DFT results

Q: What does LAK on r2SCAN geometries give for an In atom (bonded to 5 O; to 6 O without the defect; 2.73 Å from the defect) at an O vacancy holding two H (charge +2; as one H on metal and a hydroxyl; the missing O was bonded to 4 In; nearest metals In at 2.1 Å, In at 2.3 Å, In at 2.3 Å, In at 2.7 Å and Zn at 3.7 Å) in amorphous In-Zn mixed oxide with a molar In-to-Zn ratio of 2:1 (remark: such values missed their lab check, which had only other elements; a learned potential made the glass)?
A: The quadrupole coupling constant C_Q of ¹¹⁵In is -119 MHz.

Q: What does r²SCAN give for an In atom (bonded to 5 O; 3.74 Å from the defect) at an O vacancy (charge +2; the missing O was bonded to 4 In; nearest metals In at 2.2 Å, In at 2.3 Å, In at 2.3 Å, In at 2.5 Å and In at 3.6 Å) in amorphous In-Ga mixed oxide with a molar In-to-Ga ratio of 2:1 (remark: such values missed their lab check, which had only other elements; a learned potential made the glass)?
A: The quadrupole coupling constant C_Q of ¹¹⁵In is 127 MHz and the η (EFG) is 0.75.